First-principles data

PBEsol ΔSCF on r²SCAN+rVV10 geometries run on adsorbate-free Cu (111) facet, surface Cu atom (bonded to 9 Cu, and to Si of the adsorbate; level with the adsorbate-free surface's top heavy atom; one of 3 alike) beside reacted SiI4 (split into ISi (on Cu) and 3 × I (on Cu)), surface concentration Γ = 1.14 nm⁻² (remark: its lab check passed, but had no case like this; other products may be lower) finished: E_B(Cu 2p3/2) (E_F = 0, calibrated to one experimental line) = 933.09 eV, Cu 2p3/2 core-level shift with respect to the substrate line = 0.28 eV